DFT results

| crystal | space group | case | theory | remark | Seebeck coefficient S at T = 300 K and doping concentration 1e+18 cm⁻³ [uV/K] | Seebeck coefficient S at T = 300 K and doping concentration 1e+19 cm⁻³ [uV/K] | Seebeck coefficient S at T = 300 K and doping concentration 1e+20 cm⁻³ [uV/K] | Seebeck coefficient S at T = 300 K and doping concentration 1e+21 cm⁻³ [uV/K] |
|---|---|---|---|---|---|---|---|---|
| In₂SnO₅ | #63 | hole transport | r2SCAN+SOC | - | 707 | 509 | 315 | 143 |
| C₁₀H₈AgN₃O₂ | #13 | mobile electrons | HSE06+SOC | - | -647 | -449 | -255 | -80 |
| Ba₂TeF₂ | #139 | mobile electrons | r2SCAN+SOC | - | -453 | -260 | -100 | -33 |
| monoclinic Cu₂SiS₃ | - | mobile electrons | r2SCAN+SOC | - | -352 | -178 | -113 | -73 |
| Ge₃(PO₄)F₃ | #1 | hole transport | r2SCAN+SOC | - | 616 | 419 | 231 | 106 |
| BaSe2O5 | P21/c | holes | r2SCAN+SOC | The holes are so heavy that they may hop rather than move in bands, which the calculation assumes | 728 | 530 | 332 | 140 |
| Mg₂ZnTe₃ | #9 | hole transport | r2SCAN+SOC | - | 518 | 323 | 145 | 42 |
| Zn2NF | Pna21 | holes | HSE06+SOC | - | 722 | 523 | 325 | 134 |
| La₃Cu₃Sb₄ | #220 | mobile electrons | r2SCAN+SOC | The undoped crystal's own electrons and holes change the coefficient by 10 μV/K or more up to 10¹⁹ per cm³ at 600 K and up to 10¹⁹ at 900 K, and the second set's often at heavier doping and lower temperature too. Those values hang on the gap, and on giving electrons and holes the same relaxation time. r2SCAN usually makes a gap too narrow. HSE06 gives these bands a gap of 0.40 eV | -384 | -197 | -64 | -30 |
| ZnP₄ | #92 | hole transport | r2SCAN+SOC | The undoped crystal's own electrons and holes change the coefficient by 10 μV/K or more up to 10¹⁸ per cm³ at 900 K, and the second set's often at heavier doping and lower temperature too. Those values hang on the gap, and on giving electrons and holes the same relaxation time. r2SCAN usually makes a gap too narrow. HSE06 gives these bands a gap of 1.55 eV | 679 | 481 | 288 | 115 |
| Cs₂HfF₆ | #164 | hole transport | HSE06+SOC | The holes are so heavy that they may hop rather than move in bands, which the calculation assumes | 764 | 566 | 370 | 191 |
| KMgSb | #129 | hole transport | r2SCAN+SOC | - | 499 | 301 | 118 | 39 |